Calculated properties

- aqueous-phase deprotonation [Cd(C2H8N2)(H2O)4]²⁺ → [Cd(C2H8N2)(OH)(H2O)2]⁺ + H⁺ + H2O, ligand, in any protonation state: ethylenediamine: PBE0-D3(BJ)/SMD//B3LYP-D4 with no outer waters and a literature proton hydration energy (remark: the same calculation in ωB97M-V/SMD missed its lab check; the method's mean absolute error on like measurements is 4.1 log units) pKa at 25 °C 11.4
- ferroelectric LiNbO3 (R3c), Re on Nb's site: DFT-r2SCAN distance from the Re atom to its nearest neighbour, O (charge -1) 1.98 Å, displacement of the Re atom from the lattice site (charge -1) 0.13 Å
- a-InGaZnO (In:Ga:Zn = 1:2:1), O atom (neighbours Ga at 1.85 Å (which has 3 O), Ga at 1.91 Å (4 O), Ga at 2.04 Å (5 O); 2.05 Å from the defect) at an O vacancy with one H 2.0 Å away (charge 0; as H on metal; the missing O was bonded to 2 Ga and 1 Zn; the metals nearest to the vacant site are Ga at 1.6 Å, Zn at 2.1 Å, Ga at 2.3 Å, Ga at 3.1 Å and Zn at 3.1 Å): LAK on r2SCAN geometries (remark: not checked against measurements; a learned potential made the glass; this form is never the stable one in HSE06) isotropic ¹⁷O hyperfine coupling -37.1 MHz, principal ¹⁷O hyperfine value (smallest in size) -28.4 MHz, principal ¹⁷O hyperfine value (middle in size) -28.6 MHz, principal ¹⁷O hyperfine value (largest in size) -54.2 MHz
- amorphous SiO2 with 4.1 OH per nm², band of the symmetric Mo-Cl stretch of Cl bonded to Mo (one mode per cell) at the reacting site after the step O-H* + O-MoOCl3* → (O)2MoOCl2* + HCl (earlier: MoOCl4 binds at O-H and loses Cl as HCl), 1.5 nm² cell: r2SCAN+rVV10 (remark: not checked against measurements; one small patch, and a learned potential made the glass; the product may have lower forms; less sure, as it couples to atoms that were held) infrared intensity (per cell, field normal to the surface) 0.3 km/mol
- gas-phase conversion of PtCl2(CO)2 to Pt(CH3S)Cl(CO)2 via protonolysis by CH3SH with release of HCl: r2SCAN-D4 on a saddle from the learned potential OrbMol-v2 (remark: not checked against measurements; DFT didn't confirm this saddle) transition-state electronic energy relative to the separated reactants (singlet path) 29.2 kJ/mol
- interstitial F in amorphous In-Ga oxide (In:Ga = 3:1), mean over 4 sites with 2 In around the defect's anion: DFT-HSE06 (remark: a learned potential made the glass; not checked against measurements; a lower hop is often missed; one hop doesn't show how mobile it is) lowest single-hop barrier (charge -1, F moves to another place) 1.15 eV
- CH3CH(CH2)CH3 transfer from adsorbed Al(CH3CH(CH2)CH3)F to the Al/Ru-terminated RuAl(110) surface leaving adsorbed AlF: r2SCAN+rVV10//rev-vdW-DF2 (remark: the same calculation in rev-vdW-DF2 missed its lab check; the slab's lower magnetic state isn't used) activation barrier from the adsorbed reactant 0.10 eV
- a-InGaZnO (In:Ga:Zn = 1:4:1), O atom (bonded to 1 In and 2 Ga at 1.86 to 2.17 Å), defect-free, quenched sample 3: DFT-r2SCAN (remark: such values missed their lab check; a learned potential made the glass; the sign means little, as η is near 1) quadrupole coupling C_Q of ¹⁷O 2.49 MHz, field-gradient asymmetry η 0.97
- the aqueous cleavage of the Ge-O bond of Ge(OH)3-OSiH3 (a cluster model of SiGe's oxide) by water, 2 further explicit waters, in pure water, associative path: LC-ωPBE-D3(BJ)/SMD//B3LYP-D4 (remark: this method missed its lab check) Gibbs energy barrier at 25 °C (largest rise from the reactants or any minimum reached first) 64.5 kJ/mol, log10 of the Eyring rate per bond in s⁻¹ (25 °C, in pure water) 1.5
- gas-phase conversion of MoOCl2I2 to MoOClI3 via protonolysis by HI with release of HCl: PBE0-D3(BJ)//ωB97X-D3(BJ) (remark: the same calculation in ωB97M-V missed its lab check on activation energies) activation enthalpy at 298 K (from separated reactants, singlet path) 26.8 kJ/mol
- short-circuited Ir(001)/Hf0.5Zr0.5O2(001)/Ir(001) capacitor with the film in the ferroelectric Pca2_1 phase, 8 cation planes thick, ordered alloy, fcc Ir strained to fit the film, abrupt single-domain model, polarization counted from cubic fluorite: HSE06 band edges on the r2SCAN+rVV10 line-up (remark: this method missed its lab check; the electrode is strained by up to 7.4%; an electrode reconstructed) electron barrier (interface that the polarization points away from) 2.58 eV, electron barrier (interface that the polarization points toward) 3.41 eV, hole barrier (interface that the polarization points away from) 3.18 eV, hole barrier (interface that the polarization points toward) 2.35 eV
- AlSb (F-43m) with Cd on 6.25% of the Al sites (1.1×10²¹ cm⁻³), periodic array of neutral dopants, at the undoped r2SCAN+rVV10 lattice, no spin-orbit coupling: DFT-r2SCAN (remark: not checked against measurements) number of free holes per dopant 1
- free-standing (011) slab of polar orthorhombic (Pca21) HfO2 with 12 cation layers, polar axis c, with 1 × (F⁻ added on the positive face and O replaced by F on the negative face) per 37 Å² cell: r2SCAN on r2SCAN+rVV10 geometries (remark: not checked against measurements; the bare film is only metastable) energy change from the bare film (per pair of charges put on the faces, taking up HF and giving off H2O, negative if favorable) -4.751 eV
- cubic RhSi (P213, no. 198), Cl interstitial (Cl_i): DFT-r2SCAN (remark: another form may be the real one) distance from the Cl defect atom to the nearest Rh site of the perfect lattice 1.14 Å
- a-InGaZnO (In:Ga:Zn = 1:3:2), O atom (bonded to 1 Ga and 2 Zn at 1.85 to 1.95 Å), defect-free, quenched sample 8: HSE06 on r2SCAN geometries (remark: such values missed their lab check; a learned potential made the glass) quadrupole coupling C_Q of ¹⁷O 4.68 MHz
- zinc-blende GaP (F-43m, no. 216), S dopant on a P site (SP), in its lowest form at each charge: DFT-HSE06 (remark: not checked against measurements) isotropic principal value of the elastic dipole (positive if it expands the crystal) (charge +1, Fermi level at the valence band top) 1.2 eV